Calculated properties

| Crystal | System | Functional | Remark | Result |
|---|---|---|---|---|
| OH-terminated amorphous HfO₂ (6.7 OH nm⁻²) | reaction C6H9* + H2O → BuCCH + OH* at a full inhibitor layer of 1-hexyne (bound by BuCCH + OH* → C6H9* + H2O; 5.0 per nm²), 1.19 nm² slab cell, gas phase at 10 Pa | transition-state theory on HSE06-D3(BJ)//r2SCAN+rVV10 | r2SCAN+rVV10 missed its lab check on layers' densities and losses; one patch of a glass that a learned potential made; other bonds change too; the reference surface relaxed to a lower form | Ea(from adsorbed state, 250 °C) in the Arrhenius rate law 0.70 eV; base-10 logarithm of the unimolecular rate constant from the adsorbed state in s⁻¹ at 250 °C 6.5; log10(k_−1/s⁻¹) for the reverse step at 250 °C 3.9; log10 of the probability of reaction per gas-surface collision at 250 °C -3.3 |
| clean (111) facet of Cu | reaction [C6H6N]* + CoCp(CO)2 → C5H5* + [C6H6N]Co(CO)2 (CoCp(CO)2 = dicarbonyl(cyclopentadienyl)cobalt) at a full inhibitor layer of aniline (bound by aniline → C6H6N* + ½ H2; 5.4 per nm²), 1.48 nm² supercell | optB88-vdW//r2SCAN+rVV10 | not checked against measurements; the top may be a constrained point on the way into the layer | saddle-point energy relative to the isolated reactants 7.05 eV |
| bare Ru(0001) | reaction C3H8ClSi* + H2O → SiMe3Cl + OH* at a full inhibitor layer of chlorotrimethylsilane (bound by SiMe3Cl → SiC3H8Cl* + ½ H2; 2.5 per nm²), 1.57 nm² cell | optB88-vdW//r2SCAN+rVV10 | r2SCAN+rVV10 missed its lab check on layers' densities and losses; a barrierless path may exist; a higher saddle may lie on the way; other bonds change too; some of the layer's molecules broke further as it was packed | saddle-point energy relative to the isolated reactants 0.00 eV; largest Ea from a path minimum 0.71 eV |
| OH-terminated amorphous SiO₂ (4.1 OH nm⁻²) | reaction O-H* + Mo(MeCp)(CO)2(NO) → O-Mo(CO)2(NO)* + MeCpH (Mo(MeCp)(CO)2(NO) = dicarbonyl(methylcyclopentadienyl)(nitrosyl)molybdenum) at a full inhibitor layer of acetic acid (bound by AcOH + OH* → C2H3O2* + H2O; 3.4 per nm²), less one molecule per cell,, 1.45 nm² supercell | rev-vdW-DF2//r2SCAN+rVV10 | not checked against measurements; one patch of a glass that a learned potential made; the slab has a lower form | reaction energy before product desorption, relative to the separated reactants -0.21 eV; E(separated products) − E(separated reactants) 0.25 eV |
| clean TiN(100) surface | reaction MoO2Cl2 → MoO2Cl* + Cl* at a full inhibitor layer of octylphosphonic acid (bound by OctPO3H2 → PC8H18O3* + ½ H2; 5.0 per nm²), 1.78 nm² supercell | rev-vdW-DF2//r2SCAN+rVV10 | not checked against measurements | reaction energy before product desorption, relative to the separated reactants 0.54 eV |
| clean (110) facet of W | reaction [C4H11O3Si]H* + HfCp(NMe2)3 → [C4H11O3Si]Hf(C5H5)(NMe2)2* + HNMe2 (HfCp(NMe2)3 = (cyclopentadienyl)tris(dimethylamido)hafnium) at a full inhibitor layer of butyltrihydroxysilane (bound by Si(nBu)(OH)3 → SiC4H11O3* + ½ H2; 5.4 per nm²), 1.48 nm² supercell | r2SCAN+rVV10 | not checked against measurements; from a constrained structure, not a true saddle | saddle-point energy relative to the isolated reactants 4.73 eV; ETS − EIS, with the adsorbed state as initial state (IS) 5.28 eV |